DFT results

grain boundary diffusion of Si along the Σ5 (210)[001] symmetric tilt grain boundary in fcc Cu was studied in RPBE (remark: the same calculation in r2SCAN missed its lab check), where its ΔE_seg (reference: most stable solute site in bulk Cu, negative = segregation favored) equals -0.35 eV.